Simulation summary

TaNbGa (I4mm); r²SCAN+rVV10; density of states within about 0.4 eV of the Fermi level: 0.786 states/eV per atom
Zr$_{8}$Rh$_{2}$CuAg (Pmmm), 1/1 superlattice; r2SCAN; density of states within about 0.4 eV of the Fermi level: 0.614 states/eV per atom
SrMg2Au (Cmcm); r2SCAN; density of states within about 0.4 eV of the Fermi level: 0.510 states/eV per atom
CrB-type YGe (Cmcm); PBEsol; density of states within about 0.4 eV of the Fermi level: 0.510 states/eV per atom